Computed values

Formula; Space group; Theory; Remark; Energy of mixing from AgNCO and CuNCO in the Cmcm structure [meV/atom]
CuAgN2C2O2; P-1; rev-vdW-DF2; doubtful: the cell and its end members may not have kept one structure; -6.437